The recoil ejection of Si from the surface of (2×1) Si(100) dimer surface with NH2–dimer–H units, NH2 consistently on the same side of the row (one trajectory following a 13.48 eV push of Si directly away from the surface along its normal, 4 Si-Si bonds holding it, 3.49 Å beneath the uppermost atom, 1.18 nm² cell at 0 K) was studied in r2SCAN molecular dynamics, where its outward normal displacement of Si at t = 5.71 fs equals 0.54 Å, its outward normal displacement of Si at t = 12.06 fs equals 1.07 Å, its outward normal displacement of Si at t = 18.11 fs equals 1.51 Å, its outward normal displacement of Si at t = 26.26 fs equals 2.03 Å, its outward normal displacement of Si at t = 34.95 fs equals 2.51 Å and its outward normal displacement of Si at t = 45.81 fs equals 3.05 Å.
interstitial H in amorphous In-Sn oxide (In:Sn = 9:1) (mean over samples) was studied in DFT (r2SCAN) (remark: a learned potential made the glass; not checked against measurements; the RPA puts such levels lower in energy), where its +1/-1 charge-state transition level measured downward from the CBM (each charge at its preferred site, non-hydride configurations excluded at -1) equals -1.58 eV.